Computed values

InF2, sheet by DFT (PBE) → work function 4.8 eV
Ti2GeO2, nanosheet by DFT (PBEsol) (remark: doubtful) → work function 5.3 eV
NbLuS6, nanosheet, +3% uniaxial strain in its plane, at right angles to a shortest lattice vector, other dimensions held by r2SCAN meta-GGA → work function 6.1 eV
MnPTe3, nanosheet by DFT (PBEsol) → work function 4.4 eV
SnMo3S8, nanosheet by PBE+D3(BJ) (remark: doubtful) → work function 5.8 eV
Pt3SSe2Te3, nanosheet by HSE06 hybrid DFT (remark: doubtful: this k-mesh is coarse for a metal) → work function 5.0 eV
HfTe5 (hafnium pentatelluride), nanosheet by r2SCAN meta-GGA → work function 4.4 eV
Sc3InSeTe5, nanosheet by HSE03 (remark: doubtful: this k-mesh is coarse for a metal) → work function 4.8 eV
NiFePBr, sheet, +0.8% uniaxial strain in its plane, at right angles to a shortest lattice vector by r2SCAN meta-GGA (remark: doubtful) → work function 4.9 eV
Hf2TiSe6, sheet by DFT (PBEsol) → work function 5.3 eV
WTe2 (tungsten(IV) telluride), nanosheet, +1.5% biaxial strain in its plane by DFT (PBE) (remark: doubtful) → work function 4.5 eV
FeMnP2S6, nanosheet by optB86b-vdW → work function 5.2 eV
FeCdPBr, nanosheet by DFT (PBEsol) (remark: not the ground state) → work function 5.4 eV
NbTe2 (niobium(IV) telluride), nanosheet by DFT (PBEsol) → work function 5.1 eV
WNbTe4, nanosheet, +3% uniaxial strain in its plane, at right angles to a shortest lattice vector by DFT (PBE) → work function 4.9 eV
ZnIn2S4 (zinc thioindate), nanosheet by DFT (PBE) (remark: doubtful) → work function 4.4 eV
GaP (gallium monophosphide), nanosheet, on the lattice of InP by r2SCAN meta-GGA (remark: doubtful) → work function 6.0 eV
MoTaS2Se2, nanosheet by DFT (PBEsol) (remark: doubtful) → work function 5.7 eV
ReSSe, sheet by r2SCAN+SOC → work function 4.6 eV
PbGeS2Se2, sheet by DFT (PBE) → work function 5.9 eV
MoReTe4, sheet by DFT (PBE) → work function 4.4 eV
CrAsSe4, nanosheet by DFT (PBEsol) → work function 5.5 eV
Fe2SSe, nanosheet, +3% uniaxial strain along a shortest lattice vector, other dimensions held by PBE0 (remark: doubtful: the k-mesh, or the interpolation on it, may be too coarse) → work function 4.8 eV
PtSnZr2Te8, nanosheet by DFT-LDA → work function 5.0 eV